Task: estimate the HSE06, with r2SCAN's spin-orbit correction result for Ga6GeAs4Se5 [C2] (wavelength: 580, thickness: 500, diameter: 5, bias: 0, gap: HSE06, bands: semilocal).
Answer: calculated photodiode E_g 1.44 eV